{"compound": "orthorhombic Pt₃Ta(100) slab", "space_group": "Pmmn, #59", "system": "4.6 Å film", "method": "DFT-PBEsol", "near-Fermi-level density of states (DOS, window half-width ≈ 0.2 eV) [states/eV per atom]": 0.860}